{"compound": "P4/mmm TaRu (101) on top of F4̄3m ZnTe (100)", "method": "r2SCAN+rVV10 with HSE06 band edges", "remark": "this method failed a lab check: a barrier's change between two metals on one substrate", "φ_Bn [eV]": 1.52, "φ_Bp [eV]": 0.518}
{"compound": "F-43m ScPdSb(110) on F-43m ZnTe(110)", "method": "r2SCAN+rVV10", "ideal work of separation [J m-2]": 1.54, "shortest interatomic distance across the interface [angstrom]": 2.61, "interface dipole barrier [eV]": 0.225}
{"compound": "I4/mmm Sr4As2O(001) on F-43m GaAs(100)", "method": "r2SCAN+rVV10", "ideal work of separation [J m-2]": 1.03, "shortest interatomic distance across the interface [angstrom]": 2.43, "interface dipole barrier [eV]": -1.61}
{"compound": "F4̄3m ZnTe (110)/Fd3̄m Y₂Ti₂O₇ (110) heterojunction", "method": "r2SCAN+rVV10 with HSE06 band edges", "VBO (ZnTe relative to Y₂Ti₂O₇) [eV]": 3.12, "CBO (ZnTe relative to Y₂Ti₂O₇) [eV]": 0.656}